When orthorhombic LuB2C2 [No. 55] is calculated with r2SCAN, the net spin moment is 0.00 μB per atom.
When monoclinic SnPb2F6 [No. 8] is calculated with r2SCAN, the energy relative to competing phases is 44 meV/atom.
When MnPtF6 [R-3] (transition: Néel) is calculated with r²SCAN+U fit to orders, the Weiss constant from a fit to ordered spin states is -24 K, the spin-wave bandwidth (total-energy mapping method) is 3 meV and the magnon velocity v_m by energy-mapping analysis is 1.6 km/s.
When L21 GaTiFe2 is calculated with r2SCAN, the ρ is 7.19 g cm⁻³, the energy relative to competing phases is 103 meV/atom, the atomization energy per atom is 4.40 eV/atom and the DOS at the Fermi level is 1.41 per eV per atom.
We ran r²SCAN+rVV10 on Li7Ag5S6 [P1] and found that its heat of formation is -0.91 eV/atom.
When cubic UCrBa2O6 [No. 225] is calculated with r²SCAN+U, the ρ is 7.62 g cm⁻³.
We ran r²SCAN+D4 on Y3SbSe6 [Pm] and found that its ρ is 4.88 g cm⁻³ and its energy relative to competing phases is 36 meV/atom.
We ran r2SCAN on monoclinic Pd2KH2 [No. 12] and found that its cell volume per atom is 16.1 Å3/atom.
When tetragonal Ba2AsO [No. 87] is calculated with AFQMC on cohesion (against r²SCAN+rVV10), the cohesive energy correction ΔE_coh from AFQMC is -0.30 eV/atom.
When monoclinic Lu2SrO4 [No. 10] is calculated with HSE06, the cell volume per atom is 16.2 Å3/atom.
When monoclinic Pb2SrBa2O7 [No. 8] is calculated with r2SCAN, the net spin moment is 0.00 μB per atom.
We ran r²SCAN+U on corundum-type Co2O3 (substrate: sapphire(0001)) and found that its misfit strain for the best simple match to sapphire(0001) is 0.2 %, its in-plane strain ε at the optimal symmetry-retaining epitaxial match with sapphire(0001) is 0.2 %, its film strain on (0001) sapphire in the best-matching simple epitaxial relationship with symmetry preserved is 0.2 % and its minimal coincident interface area (MCIA) with sapphire(0001) within 2% strain is 20 Å².